Calculated properties

Calculations on orthorhombic Cu-Ag-Zn compound CuAg14Zn (Amm2, no. 38) with DFT-r2SCAN yield an avg. Bader charge (Cu) of 0.08 e, an avg. Bader charge (Ag) of -0.03 e and an avg. Bader charge (Zn) of 0.31 e. With DFT-r2SCAN, we obtain for Ba4ZnIn3 (P4/mmm) an avg. Bader charge (Ba) of 1.10 e, an avg. Bader charge (Zn) of -1.03 e and an avg. Bader charge (In) of -1.13 e. With DFT-r2SCAN, we obtain for tetragonal bismuth titanate an avg. Bader charge (Bi) of 2.00 e, an avg. Bader charge (Ti) of 2.33 e and an avg. Bader charge (O) of -1.25 e. Calculations on orthorhombic Ti-Cu-Zn compound Ti5CuZn4 (Pmma, no. 51) with DFT-r2SCAN yield an avg. Bader charge (Ti) of 1.02 e, an avg. Bader charge (Cu) of -1.16 e and an avg. Bader charge (Zn) of -0.98 e. With r2SCAN+rVV10, we obtain for monoclinic nickel manganese tin selenide (NiMnSnSe3) (P21/m, no. 11) an avg. Bader charge (Ni) of 0.25 e, an avg. Bader charge (Mn) of 1.16 e, an avg. Bader charge (Sn) of 0.99 e and an avg. Bader charge (Se) of -0.80 e. Calculations on SrPt2Au4 (I4/mmm) with DFT-r2SCAN yield an avg. Bader charge (Sr) of 1.47 e, an avg. Bader charge (Pt) of -0.23 e and an avg. Bader charge (Au) of -0.25 e. Calculations on triclinic Mg-In-Ga compound MgIn3Ga (P-1, no. 2) with DFT-r2SCAN yield an avg. Bader charge (Mg) of 1.47 e, an avg. Bader charge (In) of -0.27 e and an avg. Bader charge (Ga) of -0.67 e. Calculations on orthorhombic cesium palladium hydride (Cs2PdH2) (Pnnm, no. 58) with r2SCAN+rVV10 yield an avg. Bader charge (Cs) of 0.75 e, an avg. Bader charge (Pd) of -0.57 e and an avg. Bader charge (H) of -0.46 e. With DFT-r2SCAN, we obtain for tetragonal strontium copper gallium sulfide (SrCu2GaS4) (I-42m, no. 121) an avg. Bader charge (Sr) of 1.55 e, an avg. Bader charge (Cu) of 0.61 e, an avg. Bader charge (Ga) of 1.31 e and an avg. Bader charge (S) of -1.02 e. With DFT-r2SCAN, we obtain for hexagonal titanium niobium tin carbide (TiNbSnC) (P63mc, no. 186) an avg. Bader charge (Ti) of 1.50 e, an avg. Bader charge (Nb) of 1.24 e, an avg. Bader charge (Sn) of -0.76 e and an avg. Bader charge (C) of -1.97 e. Calculations on orthorhombic Sr-Pt-Al compound SrPtAl (Pnma, no. 62) with DFT-r2SCAN yield an avg. Bader charge (Sr) of 1.34 e, an avg. Bader charge (Pt) of -2.63 e and an avg. Bader charge (Al) of 1.29 e. With DFT-r2SCAN, we obtain for Pa2AgAl3 (P63/mmc) an avg. Bader charge (Pa) of 0.69 e, an avg. Bader charge (Ag) of -1.55 e and an avg. Bader charge (Al) of 0.06 e. Calculations on orthorhombic La-Cu-Al compound La11Cu4Al9 (Cmmm, no. 65) with DFT-r2SCAN yield an avg. Bader charge (La) of 1.11 e, an avg. Bader charge (Cu) of -1.11 e and an avg. Bader charge (Al) of -0.87 e. Calculations on Ag6Zn7 (R-3m) with DFT-r2SCAN yield an avg. Bader charge (Ag) of -0.13 e and an avg. Bader charge (Zn) of 0.11 e. With r2SCAN+U, we obtain for rhombohedral indium gallium vanadium oxide (In2GaVO6) (R3, no. 146) an avg. Bader charge (In) of 1.96 e, an avg. Bader charge (Ga) of 1.99 e, an avg. Bader charge (V) of 1.96 e and an avg. Bader charge (O) of -1.31 e. With r2SCAN+rVV10, we obtain for trigonal ordered Cs0.5Na0.5AlI4 (P-3, no. 147) an avg. Bader charge (Cs) of 0.86 e, an avg. Bader charge (Na) of 0.86 e, an avg. Bader charge (Al) of 2.19 e and an avg. Bader charge (I) of -0.76 e. With DFT-r2SCAN, we obtain for orthorhombic barium palladium silicide (Ba2Pd3Si5) (Ibam, no. 72) an avg. Bader charge (Ba) of 1.23 e, an avg. Bader charge (Pd) of -0.81 e and an avg. Bader charge (Si) of -0.01 e. Calculations on rhombohedral potassium mercury phosphide (K4HgP2) (R-3m, no. 166) with r2SCAN+rVV10 yield an avg. Bader charge (K) of 0.76 e, an avg. Bader charge (Hg) of -0.35 e and an avg. Bader charge (P) of -1.33 e. Calculations on cubic Ce-Ir-Zn compound CeIr2Zn20 (Fd-3m, no. 227) with DFT-r2SCAN yield an avg. Bader charge (Ce) of 1.26 e, an avg. Bader charge (Ir) of -1.31 e and an avg. Bader charge (Zn) of 0.07 e. With DFT-r2SCAN, we obtain for K2F3 (Imma) an avg. Bader charge (K) of 0.89 e and an avg. Bader charge (F) of -0.59 e. With DFT-r2SCAN, we obtain for tetragonal La-Sc-Al compound La2ScAl (P4mm, no. 99) an avg. Bader charge (La) of 0.31 e, an avg. Bader charge (Sc) of 0.91 e and an avg. Bader charge (Al) of -1.52 e. Calculations on Zn2TeS (Cm) with DFT-r2SCAN yield an avg. Bader charge (Zn) of 0.79 e, an avg. Bader charge (Te) of -0.61 e and an avg. Bader charge (S) of -0.96 e. Calculations on hexagonal Nb4SiC3 (P63/mmc, no. 194) with DFT-r2SCAN yield an avg. Bader charge (Nb) of 1.59 e, an avg. Bader charge (Si) of -0.88 e and an avg. Bader charge (C) of -1.83 e. Calculations on TaNiCu (P-6m2) with DFT-r2SCAN yield an avg. Bader charge (Ta) of 1.03 e, an avg. Bader charge (Ni) of -0.60 e and an avg. Bader charge (Cu) of -0.43 e.